First-principles data

Task: estimate the transition-state theory on PBEsol result for Ni_1 on Rh(111) (remark: the same calculation in r2SCAN+rVV10 missed its lab check on barriers).
Answer: hop frequency per pathway in the easiest direction at 25 °C 7.7e+09 s⁻¹, hop frequency per pathway in the easiest direction at 100 °C 2.4e+10 s⁻¹ and hop frequency per pathway in the easiest direction at 250 °C 9e+10 s⁻¹

Task: estimate the transition-state theory on r2SCAN+rVV10 result for a lone Co adatom on the Ir-alloyed Cu(100) surface, with Ir in 25% of top-layer sites (remark: not checked against measurements; the adatom is partly embedded, or the surface buckles under it; the added element's arrangement is assumed).
Answer: hop frequency per pathway in the easiest direction at 25 °C 6300 s⁻¹, hop frequency per pathway in the easiest direction at 100 °C 370000 s⁻¹, hop frequency per pathway in the easiest direction at 250 °C 3.9e+07 s⁻¹ and hop frequency per pathway in the easiest direction at 400 °C 5.2e+08 s⁻¹